First-principles data

oxidative addition reaction Pt(CH₂CHCH₂)₂ + HBr → PtH(CH₂CHCH₂)₂Br in the gas phase | CCSD(T)//ωB97X-D3(BJ) (remark: the same calculation in ωB97M-V missed its lab check on activation energies; its basis overbinds saddles with such heavy atoms, so the barrier is probably too low) | activation enthalpy at 298 K relative to the separated reactants on the singlet surface: 49.5 kJ mol⁻¹
amorphous oxide of In and Zn in the atomic ratio 5:1, In atom (bonded to 5 O; 4.00 Å from the defect) at an O vacancy (charge +2; the missing O was bonded to 3 In; nearest metals In at 1.9 Å, In at 2.0 Å, In at 2.2 Å, In at 3.7 Å and In at 3.9 Å) | LAK on r2SCAN geometries (remark: such values missed their lab check, which had only other elements; a learned potential made the glass) | quadrupole coupling constant C_Q of ¹¹⁵In: 220 MHz
amorphous InGaZnO_x (In/Ga/Zn molar ratio 5/1/3), O atom (bonded to 2 In and 1 Ga at 1.80 to 2.19 Å), quenched sample no. 6, free of defects | r2SCAN with semicore states (remark: such values missed their lab check; a learned potential made the glass) | ¹⁷O quadrupole coupling constant (C_Q): 6.02 MHz
β-gallium sesquioxide (C2/m, #12), H–vacancy complex (Hᵢ–Vac_Ga), Ga site type: 4 × O at mean 1.84 Å, spin polarization 1 μB at q = +1 and 2 μB at q = 0, metastable minimum used for q = +1 | HSE06 (remark: may be a broken-symmetry spin state; one charge is never the lowest (negative U); the spin is unsure; the host also self-traps holes; such energies were too low in their lab check) | vertical absorption energy for exciting a valence band electron to the defect at charge +1: 2.21 eV
the aqueous conversion of [Mn(C2H7NO)(OH)(H2O)3]⁺ (octahedral, sextet, ligand bound by 1 alcohol OH and 1 amine N, protonated at coordinated alcohol O) to [Mn(C2H7NO)(OH)(H2O)2]⁺ (trigonal bipyramidal, sextet, ligand bound by 1 alcohol OH and 1 amine N, protonated at coordinated alcohol O), balanced by liquid water; ligand, in any protonation state: ethanolamine | ωB97M-V/SMD//B3LYP-D4 with no outer waters (remark: not checked against measurements) | standard Gibbs energy change at 25 °C: -0.6 kJ mol⁻¹
β-phase Si₃N₄ (0001) surface with areal densities of 6.0 NH₂/nm² and 6.0 NH/nm², band of the torsion of NH2 bonded to Hf (mixed with the wag of NH2 bonded to Hf; rock of NH2 bonded to Hf; one mode per cell) at the reacting site after the step N-Hf(NH2)(NEtMe)2* + NH3 → N-Hf(NH2)2(NEtMe)* + HNEtMe (earlier: Hf(NEtMe)4 binds at N-H and loses NEtMe as HNEtMe, then NH3 replaces the grafted group's NEtMe with NH2, releasing HNEtMe), 1.5 nm² surface cell | r2SCAN+rVV10 (remark: such values missed their lab check in r2SCAN+rVV10; the product may have lower forms; less sure, as it couples to atoms that were held) | wave number (harmonic): 448 1/cm | ω_harm (D in place of H): 328 1/cm
cubic diindium trioxide, O–H complex (Oᵢ–Hᵢ), spin state with total moment 1 μB for defect charge +2 and 0 μB for defect charge +1, metastable form of the defect at charge +1 | r²SCAN (remark: the pair isn't bound at some charges; such energies were too low in their lab check) | photon energy of vertical emission on electron capture at charge +2, if radiative: 0.59 eV
amorphous Ga-Zn oxide (Ga:Zn = 2:1), Zn atom (bonded to 3 O; to 4 O without the defect; 3.72 Å from the defect) at an O vacancy holding one H (charge -1; as H on metal; the missing O was bonded to 2 Ga and 2 Zn; nearest metals Ga at 1.8 Å, Zn at 2.1 Å, Zn at 2.1 Å, Ga at 2.4 Å and Ga at 3.3 Å) | r²SCAN (remark: such values missed their lab check; a learned potential made the glass; metals trap two of the electrons; includes a lasting rearrangement of the glass) | QCC C_Q for Zn-67: 56.3 MHz | quadrupolar asymmetry: 0.12
one adsorbed Au atom on a (110)-oriented Cu substrate compressed by 3% along both in-plane directions | GGA-PBEsol (remark: the same calculation in r2SCAN+rVV10 missed its lab check on metal adatoms) | energy of adsorption from the free atom (negative for stable adsorption): -3.898 eV
a-SnO₂, reaction Sn-O + NH3 → Sn-NH2 + H-O of one molecule with one Sn-O bond, attack at the Sn of one SnO6 unit, 2.04 Å bond picked for low final-state energy, leaving O shared by 2 Sn with a bridging angle of 141° | r2SCAN+rVV10 (remark: a learned potential made the glass; other bonds change too; rough, as the saddle's unstable mode wasn't resolved) | ZPE correction to the barrier measured from the separated reactants (free gas and empty glass): 0.09 eV
reaction AlI₃* → AlI₂* + I* on Al-terminated Al₃Ta(110) precovered with 8.6 CH₃ per nm², supercell area of 1.4 nm² | rev-vdW-DF2 (remark: the layer has a lower arrangement that the search missed; the saddle has no imaginary mode on a rigid slab; the layer rearranges into a lower form than its reference; the saddle is mainly another motion than the bond's breaking) | Al-I bond length in the transition state (breaking bond): 2.96 Å | ΔZPE‡ (forward): -0.02 eV
gaseous Zn(allyl)2, name: bis(allyl)zinc | G0W0@ωB97X-D3(BJ)//ωB97X-D3(BJ) (remark: not checked against measurements) | ionization energy of occupied level 2, counted from the highest, degenerate levels grouped: 9.1 eV | ionization energy of occupied level 3, counted from the highest, degenerate levels grouped: 11.2 eV | ionization energy of occupied level 4, counted from the highest, degenerate levels grouped: 12.2 eV | ionization energy of occupied level 5, counted from the highest, degenerate levels grouped: 12.3 eV | ionization energy of occupied level 6, counted from the highest, degenerate levels grouped: 12.4 eV | ionization energy of occupied level 7, counted from the highest, degenerate levels grouped: 13.0 eV
(001)-oriented polar orthorhombic Hf₀.₅Zr₀.₅O₂ (space group Pca2_1) between short-circuited titanium-terminated TiN(111) electrodes, 8 cation planes thick, ordered alloy, rock-salt TiN strained to fit the film, single domain, polarization counted from cubic fluorite, with Al in place of all the outermost cations and 1/2 O removed for each outermost cation at its top interface, polarized away from the top interface | RPBE on r2SCAN+rVV10 geometries (remark: not checked against measurements; the film became distorted at an interface; the reference film became distorted at an interface) | Φn(top interface) − Φn(stoichiometric top interface): 0.58 eV
germanium (Ge), N–vacancy pair (Vac_Ge–N_Ge), at the measured lattice, charge 0, spin 1/2, about Cs symmetry, nucleus: Ge with 4 Ge at 2.45 to 2.47 Å, 2.47 Å from the atom with the most spin, mean of 2 alike | HSE06 (remark: probably depends on the cell's size; sensitive to the k-mesh; rough, as it's sensitive to the k-mesh; the isotropic part lacks core polarization) | ⁷³Ge hyperfine principal value A1 (ordered by increasing magnitude): -2.98 MHz | ⁷³Ge hyperfine principal value A2 (ordered by magnitude): -3.87 MHz | ⁷³Ge principal hyperfine coupling constant (largest in magnitude): -10.7 MHz
IrAl (Pm3̄m, #221), substrate-free layer, 5.08 nm thick, parallel to the (110) plane, decomposed using atomic-sphere projections, conduction along [001] at 300 K, film of 24 atomic planes | r²SCAN | layer-resolved ballistic conductance fraction (layer 1 from the top, mixed Al–Ir plane): 9.5 % | layer-resolved ballistic conductance fraction (layer 2 from the top, mixed Al–Ir plane): 6.3 % | layer-resolved ballistic conductance fraction (layer 3 from the top, mixed Al–Ir plane): 4.4 % | layer-resolved ballistic conductance fraction (layer 4 from the top, mixed Al–Ir plane): 3.3 % | layer-resolved ballistic conductance fraction (layer 5 from the top, mixed Al–Ir plane): 3.2 % | layer-resolved ballistic conductance fraction (layer 6 from the top, mixed Al–Ir plane): 3.3 %
pre-reaction complex of the gas-phase ligand exchange GeCl₃CH₃ + Al(CH₃)₃ → GeCl₂(CH₃)₂ + Al(CH₃)₂Cl, S = 0 | r2SCAN-D4//ωB97X-D3(BJ) (remark: not checked against measurements) | 298 K enthalpy referenced to the isolated reactants: -26.6 kJ mol⁻¹
the reaction Al(CH3CH(CH2)CH3)3Cl* → Al(CH3CH(CH2)CH3)2Cl* + CH3CH(CH2)CH3* on Al/Cu-terminated η2-CuAl(001) (axes b < c < a) | harmonic transition-state theory on optB88-vdW//rev-vdW-DF2 (remark: the same calculation in rev-vdW-DF2 missed its lab check on barriers) | log10 of the forward rate coefficient in s⁻¹ at 200 °C: 5.3 | log10 of the forward rate coefficient in s⁻¹ at 300 °C: 6.7 | log10 of the forward rate coefficient in s⁻¹ at 400 °C: 7.7 | log10 of the reverse rate constant in s⁻¹ at 300 °C, per site at unit coverages: -1.1
amorphous InGaZnO_x (In/Ga/Zn molar ratio 1/3/6), O atom (bonded to 1 In and 3 Zn; 3.19 Å from the defect) at an O vacancy holding two H (charge +2; as one H on metal and a hydroxyl; the missing O was bonded to 2 Ga and 1 Zn; nearest metals Ga at 1.8 Å, Ga at 1.9 Å, Zn at 2.6 Å, Zn at 3.2 Å and Ga at 3.4 Å) | HSE06 on r2SCAN geometries (remark: such values missed their lab check; a learned potential made the glass) | ¹⁷O quadrupole coupling constant (C_Q): -2.57 MHz
amorphous oxide of In and Ga in the atomic ratio 1:5, Ga atom (bonded to 4 O at 1.84 to 1.89 Å) (the 3rd highest in coupling of 3 such), quenched sample no. 3, free of defects | LAK on r2SCAN geometries (remark: such values missed their lab check; a learned potential made the glass; the sign means little, as η is near 1) | ⁷¹Ga C_Q: -16.0 MHz
a-InGaZnO₄ (low density, 5.24 g/cc), O atom (bonded to 2 In, 1 Ga and 1 Zn; 2.67 Å from the defect) at an O vacancy with one H 2.6 Å away (charge -1; as H on metal; the missing O was bonded to 2 In and 2 Zn; the metals nearest to the vacant site are In at 1.6 Å, In at 2.0 Å, Zn at 2.2 Å, Zn at 2.3 Å and Ga at 3.4 Å) | r²SCAN (remark: not checked against measurements; a learned potential made the glass; metals trap two of the electrons, and in HSE06 such forms are almost never as stable as charge +1; without the cell's charged background, about 0.2 eV higher per unit of positive charge; with the core hole its sign may differ) | initial-state contribution to the O 1s binding energy shift from the average over O atoms in the defect-free film: -0.15 eV | initial-state oxygen 1s core-electron binding energy minus that of the same atom without the defect: -0.02 eV
an extra Ta atom in hydrogenated amorphous silicon nitride (SiN:H) with 20% H, charge +4, mean over cells' lowest sites | r²SCAN (remark: the glass is a bond-switching model; the guest binds to a flaw of the glass in some cells) | net Bader charge of Ta: 2.34 e | total spin magnetic moment: 1 Bohr magnetons
interstitial O near the interface of orthorhombic Hf0.5Zr0.5O2(100) on amorphous SiO2, 0.1 Å into the orthorhombic Hf0.5Zr0.5O2 from interface 1, bonded to 2 Hf + 1 Zr at charge +1, bonded to 1 Hf + 1 Si + 1 Zr at charge -2 | HSE06 (remark: one site in one model; a metastable level; the defect moves or rebonds away from this site; this method missed its lab check; includes rebonding) | vertical level for charge -1 → -2 above the VBM of orthorhombic Hf₀.₅Zr₀.₅O₂: 3.90 eV | relaxation energy after the vertical transition from charge -1 to -2: 2.37 eV | mass-weighted structural difference between the equilibrium geometries in charge states -1 and -2: 6.5 amu^½ Å
Ru(CH₂CHCHCH₂)(CO)₃* → Ru(CH₂CHCHCH)(CO)₃* + H* on Ru(0001) precovered with 1.9 CH₂CHCHCH₂/nm², supercell area of 1.59 nm² | harmonic transition-state theory on r2SCAN+rVV10//rev-vdW-DF2 (remark: the same calculation in rev-vdW-DF2 missed its lab check on clean surfaces' barriers; may be too fast, as any rise to the separated fragments isn't counted) | log10 of the reactive uptake coefficient at 300 °C, excluding site blocking by the layer: 0.0
the gas-phase ligand exchange Cu(P(CH3)3)Cp + AlCl3 → Cu(P(CH3)3)Cl + AlCpCl2 | ωB97X-D3(BJ) | R_Cu–C (reacting bond in reactant 1): 2.22 Å | Mayer bond order of the reacting Cu-C bond in the first reactant: 1.34 | Hirshfeld charge of Cu in the first reactant: 0.28 e | reacting Al-Cl bond distance in reactant 2: 2.07 Å | Al–Cl Mayer bond order in the second reactant (reacting bond): 1.27 | Al Hirshfeld charge (reactant 2): 0.54 e